crystal & symmetry & case & functional & remark & result & experiment \\
\hline
K3TaSe4 & I-43m & no spin & DFT-r2SCAN & - & density 3.92 g/cm³; cohesive energy 3.90 eV/atom & - \\
intermetallic Na₂ZnSn₅ & C2 & - & DFT-r2SCAN & - & formation energy -0.2 eV per atom & - \\
tetraphosphorus hexasulfide & P2₁/m & - & r2SCAN+D4 & - & density 2.20 g/cm³; energy above competing phases 13 meV/atom & - \\
Mn2Fe2PtZn & P4/nmm & - & DFT-r2SCAN & - & density 9.87 g/cm³; energy above competing phases 97 meV/atom; cohesive energy 4.04 eV/atom; states at Fermi level 0.43 per eV per atom & - \\
sodium cadmium oxide Na₂CdO₂ & Pbcn & - & DFT-PBEsol & - & volume 15 Å³ per atom & - \\
Fe3Te & Immm & - & r2SCAN+rVV10 & the magnetic order is undecided & magnetic moment 2.0 μB per atom & - \\
lithium manganese selenide LiMnSe₂ & R3m & - & DFT-r2SCAN & - & density 3.83 g/cm³; energy above competing phases 177 meV/atom; cohesive energy 3.31 eV/atom; states at Fermi level 0.53 per eV per atom & - \\
aluminum monoxycarbide & Pna2₁ & - & DFT-PBE & - & magnetic moment 0.0 μB per atom & - \\
calcium hexafluorotitanate & R-3 & - & r2SCAN+U & - & formation energy -3.9 eV per atom & - \\
strontium nickel manganese oxide Sr₂NiMnO₆ & Fm-3m & - & r2SCAN+U & - & volume 11 Å³ per atom & - \\
yttrium rhodium platinum silicide Y₂Rh₃PtSi₄ & Ibam & compare: mixture & PBEsol against the same mixture & - & energy in PBEsol above the mixture of its competing phases 19 meV per atom & - \\
manganese gallium nitride MnGaN₂ & Pna2₁ & - & DFT-r2SCAN & - & largest atomic moment 3.13 μB; magnetisation 0.00 T; lead of parallel spins over the best other order -27 meV per magnetic atom & - \\
Y2BrCl2 & C2/m & - & HSEsol & - & magnetic moment 0.0 μB per atom & - \\
intermetallic CeIr₅ & P6/mmm & - & DFT-PBE & - & calculated band gap 0.0 eV & band gap 0 eV (a metal, no gap) \\
La₃Ni₄P₄O₂ & I4/mmm & - & DFT-r2SCAN & - & formation energy -1.7 eV per atom & - \\
Ca4TeSeS2 & R-3m & - & DFT-r2SCAN & - & density 3.44 g/cm³; energy above competing phases 35 meV/atom; cohesive energy 4.64 eV/atom & - \\
barium vanadium tungsten oxide Ba₂VWO₆ & Fm-3m & - & r2SCAN+U & - & density 7.65 g/cm³ & - \\
intermetallic LaIrIn & P-62m & - & DFT-PBE & - & bulk modulus 95 GPa & - \\
sodium barium arsenide NaBaAs & Pnma & - & DD-r2SCANH with spin-orbit coupling & - & calculated band gap 1.9 eV & - \\
rubidium copper oxide RbCu₃O₂ & C2/c & - & DFT-r2SCAN & - & energy above competing phases 29 meV/atom & - \\
intermetallic Ce₂LuCo₆ & P-3m1 & NM calculation & DFT-PBE & - & bulk modulus 142 GPa & - \\
lanthanum yttrium cobalt nitride LaYCoN₃ & Imm2 & - & DFT-r2SCAN & - & largest atomic moment 1.45 μB; magnetisation 0.29 T; size of the spin polarisation at Fermi level 73 %; lead of parallel spins over the best other order 5 meV per magnetic atom & - \\
intermetallic Fe₁₁Co₃Sn₂ & Pm-3m & - & DFT-r2SCAN & - & density 8.31 g/cm³; energy above competing phases 169 meV/atom; cohesive energy 4.43 eV/atom; states at Fermi level 0.53 per eV per atom & - \\
lithium manganese iridium antimonide LiMnIrSb & F-43m & - & DFT-r2SCAN & - & volume 15 Å³ per atom & - \\